We ran DFT-r2SCAN on perovskite LaWN₃ and found that its net magnetic moment is 0.00 μB/atom.

When orthorhombic PdSi is calculated with DFT-r2SCAN, the net magnetic moment is 0.00 μB/atom.

When Cd1 Hg2 Se1 Te2 (Cmc2₁) is calculated with DFT-r2SCAN, the net magnetic moment is 0.00 μB/atom.

We ran DFT-r2SCAN on ordered Mg₀.₇₅Zn₀.₂₅O (Cm) and found that its net magnetic moment is 0.00 μB/atom.

We ran DFT-r2SCAN on Al2 C3 V5 (R-3m) and found that its net magnetic moment is 0.00 μB/atom.

We ran DFT-r2SCAN on O1 S2 Y2 (C2/m) and found that its net magnetic moment is 0.00 μB/atom.

We ran DFT-r2SCAN on Br1 H3 Li4 O3 (P2₁/m) and found that its net magnetic moment is 0.00 μB/atom.

We ran DFT-r2SCAN on Ag3 F6 Sr1 (Cmmm) and found that its net magnetic moment is 0.00 μB/atom.

When Hf₂InC MAX phase is calculated with DFT-r2SCAN, the net magnetic moment is 0.00 μB/atom.

We ran DFT-r2SCAN on Bi3 O7 V1 (P-1) and found that its net magnetic moment is 0.00 μB/atom.

We ran r2SCAN+U on Ca6 Co3 Fe1 O12 (C2) and found that its net magnetic moment is 0.00 μB/atom.

When Mn1 O3 Sn1 (R3c) is calculated with DFT-r2SCAN, the net magnetic moment is 0.00 μB/atom.

We ran DFT-r2SCAN on Co19 Dy5 P12 (P-62m) (remark: 4f moments left out) and found that its net magnetic moment is 0.25 μB/atom.

When ordered ZnTe₀.₅S₀.₅ (P-4m2) is calculated with HSE06+D3, the net magnetic moment is 0.00 μB/atom.

We ran r2SCAN+U on F4 Li2 O1 V1 (Cmcm) (remark: the magnetic order is undecided) and found that its net magnetic moment is 0.12 μB/atom.

When Cd1 Gd2 Se4 (Fd-3m) is calculated with DFT-r2SCAN, the net magnetic moment is 0.00 μB/atom.

When Mg3 Se1 Te2 (Cc) is calculated with r2SCAN+rVV10, the net magnetic moment is 0.00 μB/atom.

When Cr5 Ga1 (Cmmm) is calculated with DFT-r2SCAN, the net magnetic moment is 0.50 μB/atom.

We ran r2SCAN+U on Fe4(PO4)3 (Cc) and found that its net magnetic moment is 0.00 μB/atom.

We ran DFT-r2SCAN on B2 Fe6 Ge1 (Immm) and found that its net magnetic moment is 1.59 μB/atom.

We ran r2SCAN+U+rVV10 on pyrochlore Ho₂V₂O₇ (remark: 4f moments left out) and found that its net magnetic moment is 0.18 μB/atom.

We ran revTPSS on cubic Laves phase LaOs₂ and found that its net magnetic moment is 0.00 μB/atom.

When Ni1 O9 S3 (Cc) is calculated with r2SCAN+U, the net magnetic moment is 0.00 μB/atom.

We ran DFT-r2SCAN on Ge2 Mn2 Y1 (I4/mmm) and found that its net magnetic moment is 0.00 μB/atom.

When HfCoSn (P-62m) is calculated with DFT-r2SCAN, the net magnetic moment is 0.00 μB/atom.

We ran DFT-r2SCAN on Hg2 La1 Mg5 (Immm) and found that its net magnetic moment is 0.00 μB/atom.

When GaVO4 (P2/c) is calculated with DFT-r2SCAN, the net magnetic moment is 0.00 μB/atom.

We ran DFT-r2SCAN on Mn1 Se4 Zn3 (P-43m) and found that its net magnetic moment is 0.00 μB/atom.

We ran r2SCAN+rVV10 on Hg2 S3 Te1 Zn2 (C2) and found that its net magnetic moment is 0.00 μB/atom.

When Na6 O1 Te2 (P-3m1) is calculated with r2SCAN+rVV10, the net magnetic moment is 0.00 μB/atom.

We ran DFT-r2SCAN on Cd3 Ni2 Tm2 (Cmmm) (remark: 4f moments left out) and found that its net magnetic moment is 0.00 μB/atom.

We ran r2SCAN+U on Al1 Li1 Ni3 O5 (Cm) and found that its net magnetic moment is 0.00 μB/atom.